Simulation summary

PBEsol+D3 run on Sr2AsCl (R-3m) finished: lowest optical phonon at the zone centre (negative if imaginary) = 103.8 cm⁻¹
DFT (PBEsol) run on marcasite iron disulphide finished: lowest optical phonon at the zone centre (negative if imaginary) = 209.0 cm⁻¹, mean lattice thermal conductivity at 300 K = 68.53 W/(m K), mean lattice thermal conductivity at 300 K with a single isotope of each element = 74.68 W/(m K); vs expt.: FeS2 (Pa-3): thermal conductivity 38 W/(m K) (273 K)